SevenNet-0 (machine-learned potential) gives NaLaHf₂O₆ (Imm2) (remark: without LO-TO splitting) a highest Γ-point phonon frequency of 776 1/cm.